{"compound": "clean Ru(0001) surface", "system": "reaction RuCp2 → C10H9Ru* + H* (by C-H scission; RuCp2 = bis(cyclopentadienyl)ruthenium) at a full inhibitor layer of (dimethylamino)trimethylsilane (bound by SiMe3(NMe2) → SiC5H14N* + ½ H2; 1.9 per nm²), less one molecule per cell,, at a gas pressure of 10 Pa, in a 1.57 nm² simulation cell", "method": "transition-state theory on rev-vdW-DF2//r²SCAN+rVV10", "remark": "not checked against measurements; other bonds change too; the inhibitors move aside, over an unknown barrier; with estimated vibrations", "log10 of net reaction events per site per second at 150 °C, disregarding competing reactions": 4.2, "log10 of net reaction events per site per second at 250 °C, disregarding competing reactions": 4.2, "log10 of net reaction events per site per second at 350 °C, disregarding competing reactions": 4.1}
{"compound": "free-standing (001) slab of polar orthorhombic (Pca21) ZrO2 with 8 cation layers", "system": "c as the polar axis, uptake of 2 H2O per surface plus transfer of 1 H⁺ from the positive to the negative surface, cell area 27 Å²", "method": "r²SCAN+rVV10", "remark": "the same calculation in HSE06 missed its lab check; sensitive to the arrangement of H; the k-mesh can miss a band edge", "bulk-referenced IP on the positive side of the polarization [eV]": 6.10, "ionization energy (IE) from the bulk VBM at the face with negative polarization charge [eV]": 5.45}
{"compound": "*Ti(NH)F4 + *H → *Ti(NH)F3 + *HF on the mixed N/Ti-terminated TiN(100) surface", "method": "harmonic transition-state theory on rev-vdW-DF2", "remark": "this method missed its lab check on barriers; a reactant or product has no intact minimum", "log₁₀(k1/s⁻¹), forward step, per site with θ = 1 for each adsorbed reactant, T = 200 °C": -2.0, "log₁₀(k1/s⁻¹), forward step, per site with θ = 1 for each adsorbed reactant, T = 300 °C": 0.7, "log₁₀(k1/s⁻¹), forward step, per site with θ = 1 for each adsorbed reactant, T = 400 °C": 2.5}
{"compound": "amorphous SiO2 film surface with an areal OH density of 4.1/nm²", "system": "reaction O-[C5H13O2Si]* + Mo(NtBu)2(NMe2)2 → O-Mo(NtBu)2(NMe2)* + [C5H13O2Si]NMe2 (Mo(NtBu)2(NMe2)2 = bis(tert-butylimido)bis(dimethylamido)molybdenum) at a full inhibitor layer of trimethoxy(propyl)silane (bound by Si(nPr)(OMe)3 + H* → SiC5H13O2* + CH4O; 2.8 per nm²), less one molecule per cell,, 1.45 nm² supercell", "method": "HSE06-D3(BJ)//r²SCAN+rVV10", "remark": "not checked against measurements; an unconfirmed saddle; one patch of a glass that a learned potential made; the slab has a lower form", "ΔE‡ relative to the separated reactants [eV]": 1.61, "Ea from the adsorbed state [eV]": 2.61}
{"compound": "O at the Σ3 (110) twist grain boundary in bcc Mo", "system": "one solute atom per 0.84 nm²", "method": "GGA-PBEsol", "remark": "only its sign in r2SCAN was checked against measurements", "Rice-Wang embrittlement energy per solute atom, signed negative for embrittlers and positive for cohesion enhancers, solute at its lowest-energy site on either fracture surface [eV]": -2.63}
{"compound": "amorphous InGaZnO4", "system": "O atom (bonded to 1 In, 1 Ga and 1 Zn; 3.78 Å from the defect) at interstitial H (charge +1; as a hydroxyl; nearest metals Ga at 2.4 Å, Zn at 2.5 Å, In at 2.7 Å, Ga at 2.8 Å and In at 3.1 Å)", "method": "r²SCAN", "remark": "not checked against measurements; a learned potential made the glass; without the cell's charged background, about 0.2 eV higher per unit of positive charge; with the core hole its sign may differ", "initial-state contribution to the O 1s binding energy shift from the average over O atoms in the defect-free film [eV]": -0.10, "change in the atom's initial-state O 1s binding energy on introducing the defect [eV]": 0.05}
{"compound": "gas-phase reaction Te(SiMe3)2 + H2O → Te(SiMe3)(OH) + SiHMe3", "method": "PBE0-D3(BJ)", "remark": "not checked against measurements; the barrier from the reactants' complex may be much higher", "single-step enthalpy barrier at 298 K from separated reactants [kJ/mol]": 294.6, "ΔS^‡ of the elementary step at 298 K and 1 bar, vs. separated reactants [J/(mol K)]": -131}
{"compound": "O-adsorbed Cu(110) (θ = 16.7 O/nm², initially adsorbate-free surface)", "system": "0.72 nm² surface cell", "method": "r²SCAN+rVV10", "remark": "a rebuilt layer, which a real surface needn't reach; from a provisional projection; r2SCAN+rVV10's magnetism here may be an artefact", "initial-state average ICOHP of the back bonds to Cu left unbroken, for surface Cu that gains 2 added O neighbors [eV]": -0.88, "final-state average ICOHP of the unbroken back bonds to Cu of surface Cu atoms having 2 added O neighbors [eV]": -0.57}
{"compound": "process H2O + SiH2(SiH3)2 → SiH(OH)(SiH3)2 + H2 in the aqueous phase", "system": "solutes in molecular (undissociated) form, 1 M in pure water, implicit solvation only", "method": "DLPNO-CCSD(T)/CBS//B3LYP-D4 plus ωB97M-V/SMD solvation", "remark": "checked against only a few measurements", "free energy of reaction ΔGr (T = 25 °C) [kJ/mol]": -39.3}
{"compound": "P21/c ZrO2 with 3.12% of the cations replaced by Ba and 6.25% by Ta", "system": "0 GPa, Zr29Ta2BaO64 quasirandom supercell, single configuration", "method": "r²SCAN+rVV10", "remark": "not checked against measurements", "polycrystalline bulk modulus in the Hill approximation [GPa]": 162, "arithmetic mean of the Voigt and Reuss shear moduli [GPa]": 90}
{"compound": "polar orthorhombic Hf0.5Zr0.5O2 (space group 29) with cation-site Sm at 6.25% and compensating O vacancies on 1.56% of the O sublattice", "system": "0 GPa, Hf15Zr15Sm2O63 quasirandom supercell, single configuration", "method": "LDA", "remark": "not checked against measurements", "lattice constant a [Å]": 5.216, "b-axis length [Å]": 5.017, "c lattice parameter [Å]": 5.048}
{"compound": "Rh(acac)3 adsorbed on Si-terminated MnP-type RhSi(011) (axes b < a < c)", "system": "acac: acetylacetonate", "method": "rev-vdW-DF2", "remark": "this method missed its lab check", "ΔE_ads (negative for stable adsorption) [eV]": -1.70, "ΔE_form (ref. Rh(s), CH4(g), H2O(g), H2(g)) [eV]": 15.02}
{"compound": "the gas-phase dissociation SnHBr2⁻ → SnBr2 + H⁻", "method": "ωB97M-V//ωB97X-D3(BJ)", "remark": "not checked against measurements", "dissociation energy D_0 [eV]": 3.65}
{"compound": "gas-phase reaction RuBr3 + SiH4 → RuHBr2 + SiH3Br", "method": "PBE0-D3(BJ)", "remark": "not checked against measurements", "enthalpy of reaction at 298 K [kJ/mol]": -37.0, "ΔS of reaction at T = 298 K and p = 1 bar [J/(mol K)]": 16}
{"compound": "single copper adatom supported on monolayer PtSe2 in the 1T phase", "system": "non-reacted adsorption configuration", "method": "r²SCAN+rVV10", "remark": "this method missed its lab check", "−E_ads, relative to the free atom (positive for stable adsorption) [eV]": 2.13}
{"compound": "Sn/1H-NbS2 monolayer with one upper-face S monovacancy (one Sn atom, no substrate)", "method": "RPBE on rev-vdW-DF2 geometries", "remark": "not checked against measurements", "top-to-bottom penetration barrier (Eb) from the as-landed adsorbed state [eV]": 4.25, "Ea for penetration of the sheet from below, from the landing site [eV]": 4.23}
{"compound": "gaseous InPhCl2⁻", "system": "doublet, anion of: dichloro(phenyl)indium", "method": "ωB97X-D3(BJ)", "q_Hirshfeld(In) [e]": 0.24, "Hirshfeld charge on the phenyl ligand [e]": -0.38, "Hirshfeld charge per Cl atom [e]": -0.43, "Hirshfeld ρs(In)": 0.70, "Hirshfeld spin population on the phenyl ligand": 0.15, "Hirshfeld spin on each Cl": 0.08}
{"compound": "an isolated pair of neutral Xe and Pb atoms", "system": "lowest electronic state found, classical scattering by the repulsive part of the potential, by centre-of-mass energy", "method": "scalar-relativistic CCSD(T)", "remark": "not checked against measurements", "transport cross-section σtr at E = 100 eV [Å²]": 6.52, "transport cross-section σtr at E = 300 eV [Å²]": 4.15, "transport cross-section σtr at E = 1000 eV [Å²]": 2.40, "transport cross-section σtr at E = 3000 eV [Å²]": 1.33}
{"compound": "m-HfO2", "system": "arsenic on the oxygen site (AsO), 3-coordinate O site, mean O–Hf bond length 2.08 Å, spin-only moments 0 μB (charge +7) and 1 μB (charge +6)", "method": "DD-r²SCAN + one-dimensional multiphonon theory with HSE06 coupling", "remark": "it has rearranged away from the named sites; one charge is never the lowest (negative U); an unsure charge correction; the carrier changes its orbital on the way; one vibration describes it poorly; from an extrapolated curve; other routes probably dominate; such values missed their lab check badly, and real capture can be far faster", "direct multiphonon-emission cross section for conduction-band electron capture at 300 K, q = +7 [cm²]": 9.3e-17}
{"compound": "gaseous SnCl(OMe)", "system": "name: chloro(methoxo)tin", "method": "PBE0-D3(BJ)//ωB97X-D3(BJ)", "remark": "not checked against measurements", "vertical IE [eV]": 9.78, "adiabatic ionization energy [eV]": 9.18, "vertical EA [eV]": 0.83, "EA_ad [eV]": 1.12, "negative-ion vertical detachment energy [eV]": 1.40}
{"compound": "binding of neutral C2H6O2 to [Ti(OH)4(H2O)2] in water yielding [Ti(C2H5O2)(OH)3] and 3 H2O", "system": "ligand, in any protonation state: ethylene glycol", "method": "PBE0-D3(BJ)/SMD//B3LYP-D4 with no outer waters", "remark": "not checked against measurements, and ωB97M-V/SMD's mean absolute error on binding constants is 8.1 log units", "decadic logarithm of Keq at 25 °C": 6.0}
{"compound": "PtAl2", "space_group": "Fm-3m", "system": "cleavage on the (111) plane, fluorite-type structure, cut between atomic planes 1.70 Å apart, with Al outermost on both sides", "method": "r²SCAN", "tensile stress across the cleavage plane when rigidly opened by 0.15 Å [GPa]": 11.4, "tensile stress across the cleavage plane when rigidly opened by 0.3 Å [GPa]": 16.7, "tensile stress across the cleavage plane when rigidly opened by 0.45 Å [GPa]": 18.5, "tensile stress across the cleavage plane when rigidly opened by 0.51 Å [GPa]": 18.6, "tensile stress across the cleavage plane when rigidly opened by 0.6 Å [GPa]": 18.4, "tensile stress across the cleavage plane when rigidly opened by 0.8 Å [GPa]": 16.8}
{"compound": "clean Co(0001) surface", "system": "MoOCl4 adsorbed, 0.84 nm² supercell", "method": "rev-vdW-DF2//r²SCAN+rVV10", "remark": "this method missed its lab check on desorption; the adsorbed molecule has a nearly broken bond", "molecular E_ads, negative for exothermic adsorption [eV]": -3.45}
{"compound": "monolayer MoSe2 on monolayer WSe2 in the antiparallel AbA CbC configuration", "system": "bottom-up stacking notation, uppercase anions, strained into a commensurate 1×1 cell, clamped-ion calculation with symmetric dual-gate doping and 300 K carriers", "method": "rev-vdW-DF2 with spin-orbit coupling", "remark": "not checked against measurements", "p_1/p_tot (layers numbered from the bottom) at hole doping p_tot = 3×10¹³ cm⁻²": 0.82, "p_2/p_tot (layers numbered from the bottom) at hole doping p_tot = 3×10¹³ cm⁻²": 0.18, "p_1/p_tot (layers numbered from the bottom) at hole doping p_tot = 1×10¹³ cm⁻²": 0.98, "p_2/p_tot (layers numbered from the bottom) at hole doping p_tot = 1×10¹³ cm⁻²": 0.02, "p_1/p_tot (layers numbered from the bottom) at hole doping p_tot = 0.3×10¹³ cm⁻²": 0.99, "p_2/p_tot (layers numbered from the bottom) at hole doping p_tot = 0.3×10¹³ cm⁻²": 0.01}